Nb₂Co₃Ir (R3̄m) by PET-OMat-S (machine-learned potential) → lowest optical phonon at the zone centre (negative if imaginary) -66.18 cm⁻¹
LiMgIr₄Sn₄ (Pmm2), +1.5% biaxial strain in the (001) plane by r2SCAN → density of states within about 0.2 eV of the Fermi level 0.415 states/eV per atom, mean in-plane stress, positive in tension 2.730 GPa
MgVCl₆ (R3̄) by PBEsol → volume 21.2 Å³/atom
Ga3Al2P4Sb (Imm2), +3% biaxial strain in the (001) plane by OFR2 → hole mass (harmonic mean over directions) 0.248 m_e
TiPtAg₂ (P2₁/m), on the lattice of TiPtCo2 by HSE06 → density of states within about 0.2 eV of the Fermi level 0.425 states/eV per atom
Cd2HfZrN4 (Imma), Imma order with 62% unlike pairs by PET-OMAD-S (machine-learned potential) → volume 12.3 Å³/atom
Cr₄VN₃ (P6₃/mmc) by PBEsol+DMFT → calculated band gap 0.00 eV
Hf₂PdS₆ (P1̄) by rev-vdW-DF2 → calculated smallest direct gap 0.831 eV
Au2ZnO4 (I41/a) by rev-vdW-DF2 (remark: doubtful: it includes the strain energy of another functional's geometry) → formation energy -0.60 eV/atom
CO₂ phase I, +1.5% uniaxial strain along [110] by HLE17 (remark: doubtful) → hole mass (harmonic mean over directions) 6.936 m_e
Sr2AgBi (Fm-3m) by N12 → lowest optical phonon at the zone centre (negative if imaginary) 57.53 cm⁻¹
NiSbO₂ (C222₁), spins ferromagnetic by LDA → magnetic moment 0.26 μB/atom
Ni₃Au₈ (C2/m) by MS-PBEl (remark: doubtful: the average over energy may be far from the value at the Fermi level itself, and can even change the other way) → density of states within about 0.4 eV of the Fermi level 0.991 states/eV per atom
Pb₃Zn₃SeTe₅ (P2/m) by PET-OMAD-S (machine-learned potential) (remark: without LO-TO splitting) → highest zone-center phonon 154 cm-1
Ba₂LaCoO₆ (Fm3̄m), +1% biaxial strain in the (001) plane by PET-OMat-S (machine-learned potential) → energy relative to the unstrained cell 1.336 meV/atom, mean in-plane stress, positive in tension 1.220 GPa
Ba2SBr2 (R-3m), on the lattice of Pb2SBr2 by BEEF-vdW → bulk modulus 33 GPa
MgAg₃ (Pmmn) by r2SCAN (remark: doubtful) → refractive index at 589 nm 0.579
Ba2MgZnN (P4/mmm) by PBEsol → elastic constant C33 96.99 GPa, elastic constant C44 24.81 GPa, Poisson's ratio (Hill average) 0.252, longitudinal speed of sound in a polycrystal 3.886 km/s, transverse speed of sound in a polycrystal 2.237 km/s, elastic Debye temperature 248.2 K
Re₃VS₄Te₄ (R3m) by MACE-MPA-0 (machine-learned potential) → lowest optical phonon at the zone centre (negative if imaginary) 69.39 cm⁻¹
Co₂Pt₂NiAl₅ (Amm2), -1.2% uniaxial strain along [010] by HSE06 → magnetic moment 0.27 μB/atom
TiW₇ (P4/mmm) by r2SCAN → calculated band gap 0.00 eV
Mn₂RuPd₆ (Fmmm) by SevenNet-0 (machine-learned potential) (remark: without LO-TO splitting) → highest zone-center phonon 200 cm-1
TaNiGa (Cmcm), -3% biaxial strain in the (010) plane, other dimensions held by r2SCAN (remark: doubtful) → energy relative to the unstrained cell 36.09 meV/atom
PtNi₄ (I4/m), +2.4% biaxial strain in the (001) plane by PBEsol+SOC → magnetic moment 0.55 μB/atom
C₁₄H₁₀As₄ (P1̄) by rVV10 → calculated band gap 0.96 eV
Co3Ge (Fm-3m) by LDA → formation energy -0.09 eV/atom
CoGe (P6₃/mmc) by r2SCAN → density 8.192 g/cm³, mean distance to the nearest neighbour 2.378 Å, lattice constant a 3.485 Å, lattice constant c 5.070 Å, mean distance from the Co site to its 8 nearest neighbours 2.417 Å [experiment: CoGe (Ni3Sn4 type, C2/m): density = 8.24 g/cm³ (pycnometric)]
CaRu₂S₅O (Cm) by r2SCAN → density of states within about 0.2 eV of the Fermi level 0.380 states/eV per atom
Mg₂HgZnSe₃S (Cm) by HSE06 → shortest distance from Se to its first shell of neighbours 2.473 Å, longest distance from Se to its first shell of neighbours 2.683 Å
Sc₄MnPd₂Zn (R3̄m) by r2SCAN+rVV10 → density of states within about 0.2 eV of the Fermi level 0.574 states/eV per atom
MgTiBr₆ (R3̄) by r2SCAN → volume 27.3 Å³/atom
C₂H₅N₇O₄ (P2₁/c), at 1.5 GPa by r2SCAN+D3(BJ) → longest distance from N to its first shell of neighbours 1.395 Å, change in volume -5.988 %